Within r2SCAN+rVV10, initially bare RuAl(110), after adsorbing 8.0 Cl per nm² (1.00 nm² cell) (remark: r2SCAN+rVV10's magnetism here may be an artefact) is found to have a mean Bader charge before the modification (surface Ru bonded to 2 Cl of the added atoms) of -1.83 e, a mean Bader charge after the modification (surface Ru bonded to 2 Cl of the added atoms) of -1.29 e, a mean length of the intact back bonds to Al before the modification (surface Ru bonded to 2 Cl of the added atoms) of 2.577 Å and a mean length of the intact back bonds to Al after the modification (surface Ru bonded to 2 Cl of the added atoms) of 2.608 Å.

the reaction Si(CH3)(N(C(CH3)(NCH3))(CH3))* → Me-amd* + SiCH3* on Ni(111) (Me-amd: N,N'-dimethylacetamidinate) was studied in harmonic transition-state theory on rev-vdW-DF2 (remark: this method missed its lab check on barriers), where its log10 of the forward rate constant in s⁻¹ (200 °C) equals 10.8, its log10 of the forward rate constant in s⁻¹ (300 °C) equals 11.1, its log10 of the forward rate constant in s⁻¹ (400 °C) equals 11.4 and its log10 of the backward rate constant in s⁻¹ (300 °C, per site at unit coverages) equals 8.8.

the reaction NH3* → NH2* + H* on Ru(0001) precovered with 0.6 cymene per nm² (1.59 nm² cell, cymene: p-cymene) was studied in harmonic transition-state theory on optB88-vdW//rev-vdW-DF2 (remark: the same calculation in rev-vdW-DF2 missed its lab check on clean surfaces' barriers), where its log10 of the forward rate constant in s⁻¹ (200 °C) equals 1.3, its log10 of the forward rate constant in s⁻¹ (300 °C) equals 3.4, its log10 of the forward rate constant in s⁻¹ (400 °C) equals 4.8 and its log10 of the backward rate constant in s⁻¹ (300 °C, per site at unit coverages) equals 1.5.

Al2NiSc in Cmcm ((011) top surface, current along [100], single crystal with fully diffuse surfaces) was studied in r2SCAN + a Boltzmann size-effect model (remark: not checked against measurements; its bulk resistivity comes from a calculation that missed its lab check), where its thin-film resistivity at 295 K (5 nm thick) equals 20.1 μΩ cm, its thin-film resistivity at 295 K (10 nm thick) equals 15.7 μΩ cm and its thin-film resistivity at 295 K (20 nm thick) equals 13.4 μΩ cm.

the gas-phase reaction Ir(thd)(cod) + NH3 → Ir(NH2)(cod) + Hthd (cod: 1,5-cyclooctadiene, thd: 2,2,6,6-tetramethyl-3,5-heptanedionato) was studied in PBE0-D3(BJ) (remark: not checked against measurements; a species has a lower, rearranged form), where its reaction enthalpy at 298 K equals 170.9 kJ/mol and its reaction entropy at 298 K and 1 bar equals 65 J/(mol K).

Within r2SCAN+rVV10//rev-vdW-DF2, COOH adsorbed on Al/Sc-terminated Al3Sc(111) (remark: the same calculation in rev-vdW-DF2 missed its lab check) is found to have a formation energy (against H2O(g), CH4(g) and H2(g)) of 1.34 eV.

Within HSE06-D3(BJ)//r2SCAN+rVV10, the etch step (*N)SnF3 + HCl(g) → *NH + SnClF3(g) (HCl breaking the last Sn-N back bond; once the site has reacted with 2 HF; Sn in place of the reacting Si atom; the site also has a dative bond to *NH; the site also has a dative bond to *NH2) on NH₂/NH-terminated β-Si₃N₄(0001) (6.0 NH₂/nm², 6.0 NH/nm²) (1.50 nm² surface cell) (remark: r2SCAN+rVV10 missed its lab check on barriers; a higher saddle may lie on the way; the saddle covers only a later part of the step) is found to have an activation barrier (from the adsorbed state) of 0.88 eV, a transition-state energy (relative to the separated reactants) of 0.31 eV and an overall barrier (largest rise from any state to a later one, desorption included) of 2.05 eV.

An oxygen interstitial defect (Oᵢ) in tungsten carbide in P6̄m2 (p(H₂O) = p(H₂) = 1 bar, assuming no compound formation) was studied in DFT-r2SCAN (remark: not checked against measurements), where its log10 of the solubility in O atoms per host atom (100 °C) equals -61.8, its log10 of the solubility in O atoms per host atom (400 °C) equals -35.5 and its log10 of the solubility in O atoms per host atom (800 °C) equals -23.2.

Within r2SCAN+rVV10, Ir on Mo's site in free-standing monolayer 2H-MoTe2 (remark: such values missed their lab check) is found to have a transition level above valence band (+2/+1) of -0.33 eV, a transition level below conduction band (+2/+1) of 1.50 eV, a transition level relative to the vacuum level (+2/+1) of -5.40 eV, a transition level above valence band (+1/0) of 0.29 eV, a transition level below conduction band (+1/0) of 0.88 eV and a transition level relative to the vacuum level (+1/0) of -4.78 eV.

a regular Si atom (as a self-trapping site) near the interface of monoclinic HfO2(001) on amorphous SiO2 (0.6 Å into the amorphous SiO2 from interface 1, at a site bonded to 4 O, Fermi level at the VBM of monoclinic HfO2) was studied in HISS (remark: one site in one model; not checked against measurements), where its formation energy from the neutral site as built (charge 0) equals 0.00 eV.

Within DFT-r2SCAN, a Zn atom (bonded to 4 O; 2.74 Å from the defect) at an O vacancy (charge +2; the missing O was bonded to 2 In and 2 Zn; nearest metals Zn at 2.1 Å, In at 2.1 Å, In at 2.5 Å, Zn at 2.7 Å and Zn at 3.3 Å) in amorphous In-Ga-Zn-O (In:Ga:Zn = 1:1:2) (remark: such values missed their lab check; a learned potential made the glass) is found to have a quadrupole coupling C_Q of ⁶⁷Zn of 24.7 MHz and a field-gradient asymmetry η of 0.18.

the elementary step AlH(CH₃)Br* + * → AlH(CH₃)* + Br* on Al₃Ta(110) with Al termination was studied in r2SCAN+rVV10//rev-vdW-DF2 (remark: this method puts whole depositions too far uphill), where its reaction energy (each species adsorbed separately) equals 0.44 eV.

the gas-phase dissociation Mo(CO)5(PMe3) → Mo(CO)5 + PMe3 was studied in PBE0-D3(BJ)//ωB97X-D3(BJ) (remark: not checked against measurements), where its bond dissociation energy at 0 K equals 2.07 eV.

Within r2SCAN+rVV10, the reaction [C2H5O]* + HfCl4 → Cl* + [C2H5O]HfCl3 at a full inhibitor layer of ethanol (bound by EtOH → C2H5O* + ½ H2; 6.7 per nm²) on clean W(110) (1.48 nm² supercell) (remark: not checked against measurements; a higher saddle may lie on the way; a lower path may exist; an unconfirmed saddle) is found to have a transition-state energy (relative to the separated reactants) of 1.37 eV and an activation barrier (from the adsorbed state) of 1.79 eV.

Within r2SCAN + T-matrix and Boltzmann transport, an aluminum interstitial defect (Alᵢ) in gallium nitride (charge +3, defect conc. 1E20 cm-3, w/o free-carrier scattering) (remark: this method missed its lab check on dopants that give free carriers; the defect's scattering is probably a little low) is found to have a mean phonon-defect scattering rate from the force-constant change alone (1 THz) of 0.28 ns⁻¹, a mean phonon-defect scattering rate from the force-constant change alone (1.5 THz) of 1.7 ns⁻¹, a mean phonon-defect scattering rate from the force-constant change alone (2 THz) of 7.1 ns⁻¹, a mean phonon-defect scattering rate from the force-constant change alone (3 THz) of 88 ns⁻¹, a mean phonon-defect scattering rate from the force-constant change alone (4 THz) of 160 ns⁻¹ and a mean phonon-defect scattering rate from the force-constant change alone (6 THz) of 140 ns⁻¹.

the gas-phase dissociative ionization e⁻ + Ru(allyl)Cl(CO) → Ru(allyl)(CO)⁺ + Cl + 2 e⁻ was studied in B2GP-PLYP-D3(BJ)//ωB97X-D3(BJ) (remark: not checked against measurements), where its thermochemical threshold energy at 0 K equals 11.08 eV.